Calculated properties

compound, symmetry, functional, extinction ratio of the wire-grid polariser at a wavelength of 193 nm [dB], WGP transmission T (λ = 193 nm) [%]
CdIn7Ga2ON9, Pmc21, "Meep, on r²SCAN with the gap of HSE06", 51.3, 27